DFT results

* wurtzite GaN (P6<sub>3</sub>mc, no. 186), substitutional manganese on the gallium site complexed with substitutional magnesium on the gallium site, charge -1, spin 2, about Cs symmetry, nucleus: Mn with 4 N at 1.89 to 2.02 Å, part of the defect and with the most spin: HSE06 (remark: not checked against measurements) nuclear quadrupole coupling constant of ⁵⁵Mn 60.5 MHz, η<sub>Q</sub> 0.82